* single Cu adatom at a close-packed step of V(110): RPBE (remark: the program warned about an electronic state) E$_{step}$ − E$_{terrace}$ (adatom at the lower step edge) -0.262 eV
* a single Ni adatom at a B step (with a triangular microfacet) of Pt(111): RPBE E$_{step}$ − E$_{terrace}$ (adatom at the lower step edge) -0.476 eV